First-principles data

At the LDA level, Co2FeAl (space group #63) (remark: doubtful: it includes the strain energy of another functional's geometry) shows an E_rel (reference: Cmmm ordering, 50% unlike pairs) of -14.30 meV per atom.